{"compound": "AlGeTe3", "space_group": "R-3, no. 148", "method": "r²SCAN+rVV10", "frequency of the lowest-lying optic mode at the zone centre [cm⁻¹]": 67, "highest phonon frequency at Γ with the non-analytical term correction [cm⁻¹]": 303, "total (electronic + ionic) dielectric constant normal to the layers": 7.11}
{"compound": "Tl2Cu2ZrS4", "space_group": "C2/m", "system": "(001) surface", "method": "r²SCAN+rVV10", "ionization potential [eV]": 3.69}
{"compound": "Pd4Mn", "space_group": "Cmmm, no. 65", "method": "r2SCAN meta-GGA", "V/N [A^3/atom]": 14.9}
{"compound": "K3YB2O6", "space_group": "Pnnm, no. 58", "method": "r2SCAN meta-GGA", "G [GPa]": 21, "modulus of elasticity in tension [GPa]": 57}
{"compound": "PtMn", "space_group": "P4/mmm, no. 123", "method": "r2SCAN meta-GGA", "G [GPa]": 95, "modulus of elasticity in tension [GPa]": 243}
{"compound": "Bi4As2Se3", "space_group": "P-3m1, no. 164", "method": "r2SCAN meta-GGA", "E_form [eV per atom]": -0.23}
{"compound": "In5Bi2Te", "space_group": "Cm", "method": "r2SCAN meta-GGA", "electrical resistivity at 300 K [μΩ-cm]": 53.8}
{"compound": "η-Zn3Ti3O", "method": "r2SCAN meta-GGA", "G [GPa]": 96, "modulus of elasticity in tension [GPa]": 237}
{"compound": "In3AgAs2Te2", "space_group": "P-4m2, no. 115", "method": "HSE06 hybrid DFT", "computed direct gap Eg^dir [eV]": 0.42}
{"compound": "Y3AuO", "space_group": "Pnma", "method": "HSE06 hybrid DFT", "computed energy gap [eV]": 0.00}
{"compound": "spinel MnLu2Se4", "method": "r²SCAN with the gap of HSE06, with independent particles", "extinction coefficient κ of the film at a wavelength of 248 nm": 1.42, "248 nm refractive index (RI) of the film": 2.38}
{"compound": "InTi3O", "space_group": "Cmcm, no. 63", "method": "r²SCAN with the coupling to phonons", "electronic heat capacity coefficient calculated with r2SCAN, after any correction for spin-orbit interaction [mJ/(mol K²)]": 7.96}